At the r2SCAN+rVV10 level, the (010) surface of Mn2HfWO8 in Cmmm (3.5 Å film) (remark: not the ground state) shows a CBM depth below vacuum of 6.00 eV.